{"formula": "H-terminated Si(110) (one H per top-layer Si atom)", "case": "reaction Si-H* + Hf(MeCp)2Me(OMe) → Si-Me* + HfH(MeCp)2(OMe) (Hf(MeCp)2Me(OMe) = methoxo(methyl)bis(methylcyclopentadienyl)hafnium), lateral cell area: 1.25 nm²", "xc": "r2SCAN+rVV10", "dTS(Si–C) of the bond formed in the reaction [angstrom]": 1.96, "dTS(Hf–H) of the bond formed in the reaction [angstrom]": 2.98, "Si–H separation at the saddle point for the bond that breaks [angstrom]": 1.62, "minimum possible magnitude of the transition state's imaginary frequency [cm^-1]": 84}